DFT results

| compound | space group | theory | wavenumber of the lowest-lying optical phonon at the Brillouin zone centre (negative if imaginary) [cm^-1] |
|---|---|---|---|
| delta-AuSn | P63/mmc | SevenNet-l3i5 (machine-learned potential) | 38.45 |
| tetragonal InMnP | P4/nmm, #129 | GGA-PBEsol | 87.04 |